Crystal, System, Functional, Result
O adatom on W(110), -, rev-vdW-DF2, shortest O–W bond length between adsorbate and surface 2.05 Å
CF3COOH adsorbed at the bare (001) face of monoclinic WO3, "coverage 0.92 per nm², intact", r²SCAN+rVV10, "shortest bond from adsorbate O to surface W 2.25 Å; shortest hydrogen bond (O-H···O), adsorbate H to acceptor 1.62 Å; largest C-O bond length change upon adsorption -0.046 Å; largest O-H bond length change upon adsorption 0.038 Å; largest C-F bond length change upon adsorption 0.016 Å"